Calculated properties

Crystal & Space group & Case & Functional & Result & experimental value \\
\hline
tetragonal Co$_4$Pt & I4/m & double counting: fixed, bands: pbesol, kelvin: 600 & PBEsol+DMFT at 600 K with a fixed double counting, paramagnetic & charge gap of the paramagnetic DMFT solution 0.0 eV; correlation-induced mass enhancement calculated with DMFT 2.43; γ$_{DMFT}$ per f.u. 79.7 mJ/(mol K²); largest dynamically screened local magnetic moment along a single axis in the paramagnetic phase (DMFT) 0.94 μ_B; largest single-axis instantaneous local moment from dynamical mean-field theory 1.69 μ_B & - \\
hexagonal Mn$_2$AlC & P6$_3$/mmc & j: 0.88, double counting: fixed, bands: r2scan, kelvin: 600 & r2SCAN+DMFT at 600 K with J = 0.88 eV and a fixed double counting, paramagnetic & charge gap of the paramagnetic DMFT solution 0.0 eV; largest dynamically screened local magnetic moment along a single axis in the paramagnetic phase (DMFT) 1.59 μ_B; largest single-axis instantaneous local moment from dynamical mean-field theory 2.45 μ_B & - \\
tetragonal MgCoCu & P$\bar{4}$m2 & double counting: fixed, bands: pbesol, kelvin: 600 & PBEsol+DMFT at 600 K with a fixed double counting, paramagnetic & charge gap of the paramagnetic DMFT solution 0.0 eV; correlation-induced mass enhancement calculated with DMFT 1.93; γ$_{DMFT}$ per f.u. 24.7 mJ/(mol K²); largest dynamically screened local magnetic moment along a single axis in the paramagnetic phase (DMFT) 0.64 μ_B; largest single-axis instantaneous local moment from dynamical mean-field theory 1.50 μ_B & - \\
trigonal CoRhBi$_2$ & P$\bar{3}$m1 & double counting: fixed, bands: r2scan, kelvin: 600 & r2SCAN+DMFT at 600 K with a fixed double counting, paramagnetic & charge gap of the paramagnetic DMFT solution 0.0 eV; largest dynamically screened local magnetic moment along a single axis in the paramagnetic phase (DMFT) 0.58 μ_B; largest single-axis instantaneous local moment from dynamical mean-field theory 1.50 μ_B & - \\
orthorhombic Ta$_6$Nb$_5$Ir & Immm & - & r2SCAN+DMFT at 600 K with a fixed double counting, paramagnetic & charge gap of the paramagnetic DMFT solution 0.0 eV; correlation-induced mass enhancement calculated with DMFT 1.04; γ$_{DMFT}$ per f.u. 25.5 mJ/(mol K²); largest single-axis instantaneous local moment from dynamical mean-field theory 1.71 μ_B; largest dynamically screened local magnetic moment along a single axis in the paramagnetic phase (DMFT) 0.12 μ_B & - \\
orthorhombic LuScVFe$_3$ & Cmc2$_1$ & - & PBEsol+DMFT at 600 K with a fixed double counting, paramagnetic & charge gap of the paramagnetic DMFT solution 0.0 eV; correlation-induced mass enhancement calculated with DMFT 1.93; γ$_{DMFT}$ per f.u. 49.8 mJ/(mol K²); largest single-axis instantaneous local moment from dynamical mean-field theory 2.02 μ_B; largest dynamically screened local magnetic moment along a single axis in the paramagnetic phase (DMFT) 0.83 μ_B & - \\
Ti12Mn12C5 & F-43m & double counting: fixed, bands: pbesol, kelvin: 600 & PBEsol+DMFT at 600 K with a fixed double counting, paramagnetic & charge gap of the paramagnetic DMFT solution 0.0 eV; correlation-induced mass enhancement calculated with DMFT 2.67; γ$_{DMFT}$ per f.u. 219.3 mJ/(mol K²); largest dynamically screened local magnetic moment along a single axis in the paramagnetic phase (DMFT) 1.74 μ_B; largest single-axis instantaneous local moment from dynamical mean-field theory 2.68 μ_B & - \\
MgCo8Ru3 & P-3m1 & double counting: fixed, bands: pbesol, kelvin: 600 & PBEsol+DMFT at 600 K with a fixed double counting, paramagnetic & charge gap of the paramagnetic DMFT solution 0.0 eV; correlation-induced mass enhancement calculated with DMFT 2.00; γ$_{DMFT}$ per f.u. 112.7 mJ/(mol K²); largest dynamically screened local magnetic moment along a single axis in the paramagnetic phase (DMFT) 0.80 μ_B; largest single-axis instantaneous local moment from dynamical mean-field theory 1.64 μ_B & - \\
trigonal Ni$_2$Pd$_3$ & P$\bar{3}$m1 & double counting: fixed, bands: r2scan, kelvin: 300 & r2SCAN+DMFT at 300 K with a fixed double counting, paramagnetic & charge gap of the paramagnetic DMFT solution 0.0 eV; largest dynamically screened local magnetic moment along a single axis in the paramagnetic phase (DMFT) 0.51 μ_B; largest single-axis instantaneous local moment from dynamical mean-field theory 1.05 μ_B & - \\
orthorhombic NiFe$_2$Se$_3$ & Pmmn & double counting: fixed, kelvin: 600 & PBEsol+DMFT at 600 K with a fixed double counting, paramagnetic & charge gap of the paramagnetic DMFT solution 0.0 eV; DMFT local moment m$_{loc}$ on long timescales 1.80 μ_B; DMFT local moment μ$_{loc}$ (instantaneous) 2.45 μ_B & - \\
orthorhombic Hf$_4$VO$_8$ & Pmmn & double counting: following, bands: r2scan, kelvin: 600 & r2SCAN+DMFT at 600 K, paramagnetic & charge gap of the paramagnetic DMFT solution 0.0 eV; DMFT local moment m$_{loc}$ on long timescales 0.60 μ_B; DMFT local moment μ$_{loc}$ (instantaneous) 1.99 μ_B & - \\
orthorhombic FePd$_2$ & Cmmm & - & PBEsol+DMFT at 600 K with a fixed double counting, paramagnetic & charge gap of the paramagnetic DMFT solution 0.0 eV; largest single-axis instantaneous local moment from dynamical mean-field theory 3.06 μ_B; largest dynamically screened local magnetic moment along a single axis in the paramagnetic phase (DMFT) 2.94 μ_B & - \\
trigonal Co$_2$VO$_6$ & P$\bar{3}$1m & double counting: following, bands: pbesol, kelvin: 600 & PBEsol+DMFT at 600 K, paramagnetic & charge gap of the paramagnetic DMFT solution 0.0 eV; largest dynamically screened local magnetic moment along a single axis in the paramagnetic phase (DMFT) 0.36 μ_B; largest single-axis instantaneous local moment from dynamical mean-field theory 1.39 μ_B & - \\
hexagonal TcMnOs$_6$ & P$\bar{6}$m2 & double counting: fixed, kelvin: 600 & PBEsol+DMFT at 600 K with a fixed double counting, paramagnetic & charge gap of the paramagnetic DMFT solution 0.0 eV; correlation-induced mass enhancement calculated with DMFT 1.20; γ$_{DMFT}$ per f.u. 16.1 mJ/(mol K²); largest dynamically screened local magnetic moment along a single axis in the paramagnetic phase (DMFT) 0.50 μ_B; largest single-axis instantaneous local moment from dynamical mean-field theory 2.12 μ_B & - \\
Ac4Fe4NiGe7 & Cm & double counting: fixed, bands: r2scan, kelvin: 600 & r2SCAN+DMFT at 600 K with a fixed double counting, paramagnetic & charge gap of the paramagnetic DMFT solution 0.0 eV; largest dynamically screened local magnetic moment along a single axis in the paramagnetic phase (DMFT) 1.46 μ_B; largest single-axis instantaneous local moment from dynamical mean-field theory 2.23 μ_B & - \\
triclinic NiRh$_7$S$_{12}$ & P1 & double counting: fixed, bands: r2scan, kelvin: 600 & r2SCAN+DMFT at 600 K with a fixed double counting, paramagnetic & charge gap of the paramagnetic DMFT solution 0.0 eV; largest dynamically screened local magnetic moment along a single axis in the paramagnetic phase (DMFT) 0.49 μ_B; largest single-axis instantaneous local moment from dynamical mean-field theory 1.19 μ_B & - \\
tetragonal Ni$_2$Pd$_2$PtAg & P4/mmm & double counting: fixed, bands: pbesol, kelvin: 600 & PBEsol+DMFT at 600 K with a fixed double counting, paramagnetic & charge gap of the paramagnetic DMFT solution 0.0 eV; correlation-induced mass enhancement calculated with DMFT 1.72; γ$_{DMFT}$ per f.u. 47.0 mJ/(mol K²); largest dynamically screened local magnetic moment along a single axis in the paramagnetic phase (DMFT) 0.43 μ_B; largest single-axis instantaneous local moment from dynamical mean-field theory 1.07 μ_B & - \\
D019 Fe$_3$Ge & P6$_3$/mmc & - & r2SCAN+DMFT at 600 K with a fixed double counting, paramagnetic & charge gap of the paramagnetic DMFT solution 0.0 eV; largest single-axis instantaneous local moment from dynamical mean-field theory 2.20 μ_B; largest dynamically screened local magnetic moment along a single axis in the paramagnetic phase (DMFT) 1.49 μ_B & - \\
tetragonal BaV$_4$O$_6$ & P4/mmm & double counting: following, bands: r2scan, kelvin: 600 & r2SCAN+DMFT at 600 K, paramagnetic & charge gap of the paramagnetic DMFT solution 0.0 eV; DMFT local moment m$_{loc}$ on long timescales 0.77 μ_B; DMFT local moment μ$_{loc}$ (instantaneous) 1.87 μ_B & - \\
monoclinic NiMo$_3$Te$_3$ & C2/m & u: 8.0, double counting: fixed, bands: r2scan, kelvin: 600 & r2SCAN+DMFT at 600 K with U = 8 eV and a fixed double counting, paramagnetic & charge gap of the paramagnetic DMFT solution 0.0 eV; largest dynamically screened local magnetic moment along a single axis in the paramagnetic phase (DMFT) 0.81 μ_B; largest single-axis instantaneous local moment from dynamical mean-field theory 1.74 μ_B & - \\
tetragonal CaYFe$_4$Si$_4$ & P4/mmm & double counting: fixed, bands: pbesol, kelvin: 600 & PBEsol+DMFT at 600 K with a fixed double counting, paramagnetic & charge gap of the paramagnetic DMFT solution 0.0 eV; correlation-induced mass enhancement calculated with DMFT 1.53; γ$_{DMFT}$ per f.u. 45.4 mJ/(mol K²); largest dynamically screened local magnetic moment along a single axis in the paramagnetic phase (DMFT) 0.46 μ_B; largest single-axis instantaneous local moment from dynamical mean-field theory 1.73 μ_B & - \\
hexagonal Co$_2$TaGe & P6$_3$/mmc & double counting: fixed, bands: pbesol, kelvin: 600 & PBEsol+DMFT at 600 K with a fixed double counting, paramagnetic & charge gap of the paramagnetic DMFT solution 0.0 eV; correlation-induced mass enhancement calculated with DMFT 1.31; γ$_{DMFT}$ per f.u. 9.3 mJ/(mol K²); largest dynamically screened local magnetic moment along a single axis in the paramagnetic phase (DMFT) 0.16 μ_B; largest single-axis instantaneous local moment from dynamical mean-field theory 1.41 μ_B & - \\
tetragonal V$_3$Mn$_4$Ga & P4/mmm & double counting: fixed, kelvin: 600 & PBEsol+DMFT at 600 K with a fixed double counting, paramagnetic & charge gap of the paramagnetic DMFT solution 0.0 eV; correlation-induced mass enhancement calculated with DMFT 1.80; γ$_{DMFT}$ per f.u. 40.8 mJ/(mol K²); largest dynamically screened local magnetic moment along a single axis in the paramagnetic phase (DMFT) 0.80 μ_B; largest single-axis instantaneous local moment from dynamical mean-field theory 2.20 μ_B & - \\
monoclinic Na$_2$Hf$_4$V$_3$N$_9$ & C2/m & double counting: fixed, bands: pbesol, kelvin: 600 & PBEsol+DMFT at 600 K with a fixed double counting, paramagnetic & charge gap of the paramagnetic DMFT solution 0.0 eV; correlation-induced mass enhancement calculated with DMFT 2.32; γ$_{DMFT}$ per f.u. 31.5 mJ/(mol K²); largest dynamically screened local magnetic moment along a single axis in the paramagnetic phase (DMFT) 1.07 μ_B; largest single-axis instantaneous local moment from dynamical mean-field theory 1.97 μ_B & - \\
hexagonal Cr$_2$GaN & P6$_3$/mmc & double counting: fixed, bands: r2scan, kelvin: 600 & r2SCAN+DMFT at 600 K with a fixed double counting, paramagnetic & charge gap of the paramagnetic DMFT solution 0.0 eV; largest dynamically screened local magnetic moment along a single axis in the paramagnetic phase (DMFT) 1.83 μ_B; largest single-axis instantaneous local moment from dynamical mean-field theory 2.60 μ_B & - \\
Ti4Mn4AlH2 & Cmcm & double counting: fixed, bands: r2scan, kelvin: 600 & r2SCAN+DMFT at 600 K with a fixed double counting, paramagnetic & charge gap of the paramagnetic DMFT solution 0.0 eV; largest dynamically screened local magnetic moment along a single axis in the paramagnetic phase (DMFT) 1.35 μ_B; largest single-axis instantaneous local moment from dynamical mean-field theory 2.35 μ_B & - \\
tetragonal Ti$_5$Fe$_2$GaC$_5$ & P4/mmm & double counting: fixed, bands: r2scan, kelvin: 600 & r2SCAN+DMFT at 600 K with a fixed double counting, paramagnetic & charge gap of the paramagnetic DMFT solution 0.0 eV; largest dynamically screened local magnetic moment along a single axis in the paramagnetic phase (DMFT) 1.20 μ_B; largest single-axis instantaneous local moment from dynamical mean-field theory 2.04 μ_B & - \\
orthorhombic Ti$_2$GeSi$_3$ & Pmmn & - & r2SCAN+DMFT at 600 K with a fixed double counting, paramagnetic & charge gap of the paramagnetic DMFT solution 0.0 eV; correlation-induced mass enhancement calculated with DMFT 1.10; γ$_{DMFT}$ per f.u. 3.0 mJ/(mol K²); largest single-axis instantaneous local moment from dynamical mean-field theory 1.62 μ_B; largest dynamically screened local magnetic moment along a single axis in the paramagnetic phase (DMFT) 0.10 μ_B & - \\
hexagonal CoPdSi & P$\bar{6}$2m & double counting: fixed, bands: pbesol, kelvin: 600 & PBEsol+DMFT at 600 K with a fixed double counting, paramagnetic & charge gap of the paramagnetic DMFT solution 0.0 eV; correlation-induced mass enhancement calculated with DMFT 1.70; γ$_{DMFT}$ per f.u. 14.6 mJ/(mol K²); largest dynamically screened local magnetic moment along a single axis in the paramagnetic phase (DMFT) 0.49 μ_B; largest single-axis instantaneous local moment from dynamical mean-field theory 1.40 μ_B & - \\
orthorhombic Nb$_2$V$_{10}$Au$_3$Hg & Fmm2 & double counting: fixed, bands: r2scan, kelvin: 600 & r2SCAN+DMFT at 600 K with a fixed double counting, paramagnetic & charge gap of the paramagnetic DMFT solution 0.0 eV; correlation-induced mass enhancement calculated with DMFT 1.48; γ$_{DMFT}$ per f.u. 111.4 mJ/(mol K²); largest single-axis instantaneous local moment from dynamical mean-field theory 1.98 μ_B & - \\
cubic V$_3$Sn & Pm$\bar{3}$n & double counting: fixed, bands: pbesol, kelvin: 600 & PBEsol+DMFT at 600 K with a fixed double counting, paramagnetic & charge gap of the paramagnetic DMFT solution 0.0 eV; correlation-induced mass enhancement calculated with DMFT 1.50; γ$_{DMFT}$ per f.u. 21.5 mJ/(mol K²); largest dynamically screened local magnetic moment along a single axis in the paramagnetic phase (DMFT) 0.48 μ_B; largest single-axis instantaneous local moment from dynamical mean-field theory 2.00 μ_B & V3Sn (A15, Pm-3n): band gap 0 eV (a metal, no gap) \\
cubic Ti$_2$Fe$_3$IrSi$_2$ & Pn$\bar{3}$m & double counting: fixed, bands: r2scan, kelvin: 600 & r2SCAN+DMFT at 600 K with a fixed double counting, paramagnetic & charge gap of the paramagnetic DMFT solution 0.0 eV; largest dynamically screened local magnetic moment along a single axis in the paramagnetic phase (DMFT) 0.48 μ_B; largest single-axis instantaneous local moment from dynamical mean-field theory 1.64 μ_B & - \\